Calculated properties

Calculations on rock-salt SnTe [Fm-3m] (-2% biaxial strain in the (110) plane) with GGA-PBEsol yield a lowest optical phonon frequency at Γ (imaginary shown as negative) of 29.92 cm⁻¹.

With PET-MAD-S 1.6 (machine-learned potential), we obtain for WC-type NbN [P-6m2] (on the lattice of WN) a lowest optical phonon frequency at Γ (imaginary shown as negative) of 566.2 cm⁻¹.

With MACE-MPA-0 (machine-learned potential), we obtain for TaTiGe2 [Pmm2, No. 25] a lowest optical phonon frequency at Γ (imaginary shown as negative) of 65.93 cm⁻¹.

Calculations on Ti2CSe2 [I4/mmm, No. 139] with r²SCAN+rVV10 yield a lowest optical phonon frequency at Γ (imaginary shown as negative) of 138.7 cm⁻¹.

With GGA-PBE, we obtain for ZrHf3O8 [P2/m] (on the lattice of ZrTi3O8) a lowest optical phonon frequency at Γ (imaginary shown as negative) of 59.85 cm⁻¹.

Calculations on ordered CdSe0.5Te0.5 [R3m, No. 160] (-1% biaxial strain parallel to (0001)) with r²SCAN+rVV10 yield a lowest optical phonon frequency at Γ (imaginary shown as negative) of 27.42 cm⁻¹.

Calculations on ordered Hf0.5Zr0.25Ti0.25S2 [I-42m, No. 121] with GGA-PBEsol yield a lowest optical phonon frequency at Γ (imaginary shown as negative) of -53.96 cm⁻¹.

Calculations on hcp ruthenium [P6_3/mmc, No. 194] with GGA-PBE yield a lowest optical phonon frequency at Γ (imaginary shown as negative) of 194.2 cm⁻¹.